Crystal & Symmetry & Functional & Result \\
\hline
CaBiCr$_{2}$O$_{8}$ & F222 & r2SCAN+U & zz component of the Ca electric-field-gradient tensor in its principal axis system 0.47 ×10²¹ V/m²; EFG asymmetry parameter η at the Ca site 0.02; magnitude of C$_{Q}$(Ca) 0.468 MHz; highest Ca NQR frequency 0.100 MHz; zz component of the Bi electric-field-gradient tensor in its principal axis system 1.09 ×10²¹ V/m²; EFG asymmetry parameter η at the Bi site 0.49 \\
SrCaCuGe$_{3}$ & Fmmm & r2SCAN & mean Bader atomic volume of strontium 19.1 Å³; mean Bader atomic volume of calcium 15.1 Å³; mean Bader atomic volume of copper 20.0 Å³; mean Bader atomic volume of germanium 27.3 Å³ \\